rhombohedral indium gallium zinc oxide (R3m), zirconium-for-zinc substitution / r2SCAN with HSE06 band edges (remark: a further charge may be stable) / highest stable charge state 2 e / lower limit of the stable charge states 0.00 e
bixbyite indium oxide (Ia-3), carbon-for-indium substitution, Wyckoff position 24d, coordinated by 6 O at an average distance of 2.19 Å / r2SCAN with HSE06 band edges (remark: this method missed its lab check) / highest stable charge state 1 e / lower limit of the stable charge states 0.00 e
α-quartz silica (P3221), iron-for-silicon substitution / DD-RSH-CAM (remark: the carriers may be the host's own; a charge may not be stable; this method missed its lab check) / highest stable charge state 2 e
m-zirconia, gold-for-zirconium substitution / HSE06 hybrid DFT / highest stable charge state 1 e / lower limit of the stable charge states -3 e